Computed values

formula, theory, remark, jump rate per path along the easiest diffusion direction at 25 °C [s⁻¹], jump rate per path along the easiest diffusion direction at 100 °C [s⁻¹], jump rate per path along the easiest diffusion direction at 250 °C [s⁻¹], jump rate per path along the easiest diffusion direction at 400 °C [s⁻¹]
single Co adatom on one layer of pseudomorphic Ni on Cu(100), transition-state theory on RPBE with PBEsol's prefactor, not checked against measurements; the added element's arrangement is assumed, 0.00043, 0.71, 3300, 350000